| compound | symmetry | functional | result |
|---|---|---|---|
| InCuZr2 | P4/mmm, tetragonal | r²SCAN | electrons per atom (filled shells, In 5p) 2.3; band centre from the Fermi level (filled shells, In 5p) -2.80 eV |
| C10H18O4 | P21/c, monoclinic | r2SCAN+rVV10 | distance to the next valence band 0.00 eV |
| RuCoTiSi | F-43m, cubic | r²SCAN | permittivity at 633 nm (ε1) 16; permittivity at 633 nm (ε2) 13 |
| Ba2TiSeS3 | Immm | r2SCAN+rVV10 | states at the Fermi level 0.034 per eV per atom |
| AgMo3O16P3 | P-1, triclinic | r2SCAN+U | hole mass (at 30° from the normal to the bc plane) 31 m_e; hole mass (at 29° from the normal to the ac plane) 49 m_e |
| Al4Ga3PdCa2 | P-4m2, tetragonal | r²SCAN | plasma frequency 4.40 eV; rms Fermi velocity 7.27 ×10⁵ m/s; resistivity times mean free path 19.6 ×10⁻¹⁶ Ω m²; lowest plasma frequency 2.70 eV; highest plasma frequency 5.04 eV; resistivity times mean free path along best axis 15.5 ×10⁻¹⁶ Ω m² |
| Sn2Rh3Ac | P6/mmm, hexagonal | r²SCAN | wavelength (dip in reflectance) 500 nm; reflectance (dip in reflectance) 40 % |
| ErNd2Tl3Se6 | C2/m, monoclinic | r2SCAN+rVV10 | energy of formation -1.59 eV per atom |